First-principles data

compound  theory  VBO (film relative to the substrate) [eV]  CBO (film relative to the substrate) [eV]
BaAu2P4(111) [Fddd] with a sodium chloride (100) [Fm-3m] overlayer, coincidence cell 2  r2SCAN+rVV10 with HSE06 band edges  -4.00  1.92
hafnium silicate (100) [I41/amd] with a silver iodide (110) [F-43m] overlayer, coincidence cell 2  r2SCAN+rVV10 with HSE06 band edges  3.26  -1.76
Fm-3m K2Te(111) on R-3 MnTiO3(01-12)  r2SCAN+rVV10 with HSE06 band edges  0.204  -0.370
P63mc AlN(10-10) on Pnnm OsSb2(010)  r2SCAN+rVV10 with HSE06 band edges  -1.65  3.11
Cu2HgSiS4(010) [Pmn21] with a gallium selenide (0001) [P63/mmc] overlayer  r2SCAN+rVV10 with HSE06 band edges  0.401  0.555
Fm-3m SrSe(100) on P213 RuSi(100)  r2SCAN+rVV10 with HSE06 band edges  -1.03  1.22
I4/mmm Ba2PbO4(001) on Pm-3m BaSnO3(100)  r2SCAN+rVV10 with HSE06 band edges  0.164  -0.0107
Fm-3m NaF(100) on I4/mmm Ba2ZrS4(001)  r2SCAN+rVV10 with HSE06 band edges  -4.29  3.18
C2/m ZnV2O6(201) on P21/m V2O5(001)  r2SCAN+rVV10 with HSE06 band edges  0.693  1.44
silver zinc tin sulfide (110) [I-42m] with a zirconia(111) [P21/c] overlayer  r2SCAN+rVV10 with HSE06 band edges  -2.17  1.71
zinc sulfide (110) [F-43m] with a gallium antimonide (110) [F-43m] overlayer  r2SCAN+rVV10 with HSE06 band edges  1.82  -0.965
Pm-3m TlCl(100) on Immm K2PtS2(011)  r2SCAN+rVV10 with HSE06 band edges  -1.30  -1.44